Calculated properties

Compound	System	Method	Remark	Result
Langmuir–Hinshelwood step EtCp_ad + O_ad → cyclo[C(CHCH3)CHCHCHCH]_ad + OH_ad on Ru(0001)	-	harmonic transition-state theory on optB88-vdW//rev-vdW-DF2	the same calculation in rev-vdW-DF2 missed its lab check on barriers	log₁₀(k1/s⁻¹), forward step, per site with θ = 1 for each adsorbed reactant, T = 200 °C 0.1; log₁₀(k1/s⁻¹), forward step, per site with θ = 1 for each adsorbed reactant, T = 300 °C 2.3; log₁₀(k1/s⁻¹), forward step, per site with θ = 1 for each adsorbed reactant, T = 400 °C 3.9; log₁₀(k_−1/s⁻¹), reverse step, per site with θ = 1 for each reacting adsorbate, T = 300 °C 3.3
the reaction CCCHCHCC* → CCHCHCC* + C* on Mo(321)	-	harmonic transition-state theory on RPBE//rev-vdW-DF2	-	log10(kf/s⁻¹) at 200 °C 0.2; log10(kf/s⁻¹) at 300 °C 2.4; log10(kf/s⁻¹) at 400 °C 4.0; log₁₀(k_−1/s⁻¹), reverse step, per site with θ = 1 for each reacting adsorbate, T = 300 °C 1.7
reaction Rh(acac)(cod)* → Rh(cod)* + acac* on Rh(111) precovered with 10.2 H per nm²	1.57 nm² cell, acac: acetylacetonate, cod: 1,5-cyclooctadiene	harmonic transition-state theory on optB88-vdW//rev-vdW-DF2	the same calculation in rev-vdW-DF2 missed its lab check on clean surfaces' barriers; DFT didn't follow the whole path; may be too fast, as any rise to the separated fragments isn't counted	log10(kf/s⁻¹) at 200 °C 9.4; log10(kf/s⁻¹) at 300 °C 10.1; log10(kf/s⁻¹) at 400 °C 10.6